Simulation summary

RPBE//rev-vdW-DF2 run on surface reaction Mo(NH2)Br4(ads) → MoBr4(ads) + NH2(ads) on Mo/N-terminated β-Mo2N(001) (remark: this method puts whole depositions too far uphill) finished: reaction energy (each species adsorbed separately) = -0.23 eV
r2SCAN+rVV10 run on free-standing ZrO2(111) (cubic P-43m parent phase, thickness of 5 cation layers), H2O uptake: 2 per 45 Å² per face (remark: not checked against measurements; the film left that phase as it relaxed, and what it became depends on the search; sensitive to the arrangement of H) finished: mean bond length in cation layer 1 (counted from the face with the higher vacuum level) = 2.131 Å, mean bond length in cation layer 2 (counted from the face with the higher vacuum level) = 2.144 Å, mean bond length in cation layer 3 (counted from the face with the higher vacuum level) = 2.151 Å, mean bond length in cation layer 4 (counted from the face with the higher vacuum level) = 2.152 Å, mean bond length in cation layer 5 (counted from the face with the higher vacuum level) = 2.149 Å
HSE06-D3(BJ)//r2SCAN+rVV10 run on α-AlF3(01-12) with a single AlF3 ad-unit, reaction Al* + F* + SiH4(g) → AlH* + SiH3F(g) at the added Al atom (originally bonded to 5 F), simulation cell with a 1.92 nm² cross-section parallel to the surface (remark: not checked against measurements) finished: reaction energy of the ligand's uptake = 0.56 eV
r2SCAN with spin–orbit coupling + Boltzmann transport with a constant relaxation time run on hexagonal ReHfSi (space group P-62m, #189), r2SCAN-optimized geometry (remark: the same calculation in r2SCAN missed its lab check on Hall coefficients for a constant mean free path; so anisotropic that a polycrystal's value can lie far from the mean) finished: ordinary weak-field Hall coefficient at 295 K (negative if electron-like) (field along a) = 8.19 ×10⁻¹⁰ m³/C, ordinary weak-field Hall coefficient at 295 K (negative if electron-like) (field along c) = 12.1 ×10⁻¹⁰ m³/C, ordinary weak-field Hall coefficient at 295 K (negative if electron-like) (averaged over directions) = 9.50 ×10⁻¹⁰ m³/C